At the PBE level, D022 hafnium trialuminide shows a formation energy from the elements of -0.39 eV atom⁻¹.

At the HSE06, with the vacuum from r2SCAN+rVV10 level, InBeF5(11-2) surface (C2/c) (against: InP) shows an ionisation potential at the HSE06 level of 12.06 eV and an electron affinity (EA) from the HSE06 hybrid functional of 4.30 eV.

According to r2SCAN, RhNiSi(11-21) surface (P-62m) (remark: on the NiSi side of (11−21), nearest to Ni) has a r2SCAN dissociative adsorption energy of CH4 (adjacent fragments) of -0.30 eV.

According to r2SCAN, AuPd (Pmma) has a mass per unit volume of 15.52 g/cc, an E_coh of 3.84 eV atom⁻¹ and a Fermi-level density of states of 0.56 per eV per atom.

At the r2SCAN level, AlZnNa3O4 (I222) shows a mean atomic volume of 14.3 A^3/atom.

According to r2SCAN, Zr3AuO (P4/mmm) has a mass per unit volume of 9.33 g/cc, an E_coh of 6.07 eV atom⁻¹ and a Fermi-level density of states of 0.615 per eV per atom.

At the HSE06 level, threefold vacancy beside Sn in HfO2 at Δμ(O) = −1 eV shows a first-electron trap depth of 2.30 eV, a first-electron relaxation energy of 1.68 eV, an effective correlation energy U of -0.621 eV and a binding energy (BE) of 0.417 eV.

According to VASP (PBEsol with hybrid band edges), 10^19 cm⁻³ Be-doped GaP from growth at 900 °C and anion share 0.5 (remark: in holes, at the solubility limit) has a log10 of the doping limit per cubic centimeter of 19.21.

Experimentally, Al4C3 (R-3m) has a band gap of 2.0 eV (approximate value). According to DD-RSH-CAM, rhombohedral aluminum carbide has a computed electronic band gap of 2.32 eV.

According to r2SCAN+rVV10, Ni4MgCe(100) surface (F-43m) (ISPIN = 1) has a vacuum work function of 3.24 eV.

According to r2SCAN, Hg3PbNa2Cl12 (C2/m) has a mass per unit volume of 4.09 g/cc, a decomposition energy (negative if stable) of 9 meV atom⁻¹ and an E_coh of 2.32 eV atom⁻¹.

At the r2SCAN level, ReRh2Pt (Pmma) shows a mean atomic volume of 14.3 A^3/atom.